- GaZn2AgS4 (space group Pmn21, no. 31): GGA-PBEsol density 4.481 g/cm3, mean nearest-neighbour distance 2.327 Å, unit cell dimension a 7.741 Å, lattice constant b 6.603 Å, lattice constant c 6.330 Å, avg. NN distance at the Zn site (4 neighbors) 2.327 Å
- In5CuS8 thiospinel: GGA-PBEsol density 4.892 g/cm3, mean nearest-neighbour distance 2.457 Å, unit cell dimension a 10.67 Å, avg. NN distance at the Cu site (4 neighbors) 2.327 Å; vs expt.: Cu0.5In2.5S4 (alloy, spinel, Fd-3m): density 4.85 g/cm³ (X-ray density)